Computed values

Calculations on ZnSeO₃ (zinc selenite) [Pnma, no. 62] with HSE06 yield an electronic part of the relative permittivity (εel) of 3.93, a real part of the refractive index of 1.98, a birefringence Δn of 0.141, an electronic zero-frequency reflectivity R(0) of 0.109 and an electronic polarizability of 6.76 Å³ per formula unit. With HSE06, we obtain for BiGeF₅ [P1, no. 1] an electronic part of the relative permittivity (εel) of 2.83, a real part of the refractive index of 1.68, a birefringence Δn of 0.038, an electronic zero-frequency reflectivity R(0) of 0.065 and an electronic polarizability of 10.2 Å³ per formula unit. Calculations on Mg₂NiO₃ [C2/m, no. 12] with r2SCAN+U and HSE06 yield an electronic part of the relative permittivity (εel) of 3.51, an ε0 − ε∞ of 6.53, a real part of the refractive index of 1.87, a birefringence Δn of 0.010, an electronic zero-frequency reflectivity R(0) of 0.092 and an electronic polarizability of 6.02 Å³ per formula unit. With HSE06, we obtain for La₃InS₆ [P2₁2₁2, no. 18] an electronic part of the relative permittivity (εel) of 6.58, a real part of the refractive index of 2.57, a birefringence Δn of 0.062, an electronic zero-frequency reflectivity R(0) of 0.193 and an electronic polarizability of 37.8 Å³ per formula unit. As measured, Ca2SiO4 (larnite) has a refractive index of 1.715 (at 589 nm, single tabulated value). As measured, Ca2SiO4 (larnite, P21/c) has a size of the birefringence of 0.023 (at 589 nm). With r²SCAN, we obtain for x-C2S [P2₁/c, no. 14] an electronic part of the relative permittivity (εel) of 2.77, an ε0 − ε∞ of 6.02, a real part of the refractive index of 1.66, a birefringence Δn of 0.014, an electronic zero-frequency reflectivity R(0) of 0.062 and an electronic polarizability of 8.80 Å³ per formula unit. Calculations on Sr2YCu2GaO7 [Ima2] with r2SCAN and HSE06 yield an electronic part of the relative permittivity (εel) of 4.12, an ε0 − ε∞ of 9.62, a real part of the refractive index of 2.03, a birefringence Δn of 0.144, an electronic zero-frequency reflectivity R(0) of 0.116 and an electronic polarizability of 20.4 Å³ per formula unit. With r2SCAN+U and HSE06, we obtain for V2Si2O7 [P-1] an electronic part of the relative permittivity (εel) of 3.54, an ε0 − ε∞ of 5.87, a real part of the refractive index of 1.88, a birefringence Δn of 0.125, an electronic zero-frequency reflectivity R(0) of 0.094 and an electronic polarizability of 13.0 Å³ per formula unit. Calculations on LiEuPSe₄ [Ama2, no. 40] with PBEsol+U yield an electronic part of the relative permittivity (εel) of 6.80, a real part of the refractive index of 2.61, a birefringence Δn of 0.223, an electronic zero-frequency reflectivity R(0) of 0.199, an electronic polarizability of 27.4 Å³ per formula unit and a maximum polar-mode LO frequency ωLO of 429 cm-1.